crystal; space group; system; theory; remark; result
Zr(NEtMe)4 adsorbed on Si(100)-(2×1), with one OH and one H on each dimer, and every OH on the same side of the row; -; coverage 0.42 per nm², reacted: ZrC12H33N4 (with H from the surface, on O); rev-vdW-DF2//r2SCAN+rVV10; "not checked against measurements; other products may be lower"; reactive chemisorption energy, gas-phase reference (negative = exothermic) -2.30 eV
zinc-blende gallium monoarsenide; No. 216; Al interstitial (Al_{i}); DD-RSH-CAM; the guest may have taken a host atom's site; nearest-neighbor Al-As distance (charge state +1) 2.40 Å
a-InGaZnO4 (cooling rate 270 K/ps); -; "O atom (bonded to 1 Ga and 2 Zn; 3.47 Å from the defect) at interstitial H (charge +1; as a hydroxyl; nearest metals Ga at 2.3 Å, Zn at 2.5 Å, Zn at 2.6 Å, Ga at 2.6 Å and Zn at 2.8 Å)"; LAK on r2SCAN geometries; "such values missed their lab check; a learned potential made the glass; includes a lasting rearrangement of the glass"; C_Q(¹⁷O) 4.07 MHz
the aqueous oxidation of the Ge-Si bond of GeH(GeH3)2-SiH3 (a cluster model of SiGe) by HO2⁻; -; 3 further explicit waters, etchant at 1 mol/L, multistep oxidation; PBE0-D3(BJ)/SMD//B3LYP-D4; "this method missed its lab check; the change with temperature is unreliable; ωB97M-V's barriers for Ge and SiGe are far above those from measured etch rates"; log10 of the reaction rate per bond in 1/s from the Eyring equation at 80 °C with 1 M etchant 4.0